Simulation summary

Compound  Symmetry  Functional  Elastic constant C44 [GPa]  Elastic constant C55 [GPa]  Elastic constant C66 [GPa]  Elastic constant C15 [GPa]  Elastic constant C25 [GPa]  Elastic constant C35 [GPa]
La₄Ni₂Al₅  P2/m, No. 10  r2SCAN meta-GGA  33.6  20.0  28.3  9.0  -0.3  6.0